First-principles data

tetragonal VSiSb in P4/nmm; r2SCAN; DOS near E_F (about ±0.2 eV): 0.200 states/eV per atom
(112̄0) rhombohedral Hf₂GaN surface in R3̄m, film thickness 9.5 Å; PBEsol; DOS near E_F (about ±0.2 eV): 0.401 states/eV per atom
monoclinic NbPt₂Pd₆ in C2/m; r2SCAN; DOS near E_F (about ±0.2 eV): 0.790 states/eV per atom
tetragonal MnNiN₂ in I4̄2d; r2SCAN; DOS near E_F (about ±0.2 eV): 0.722 states/eV per atom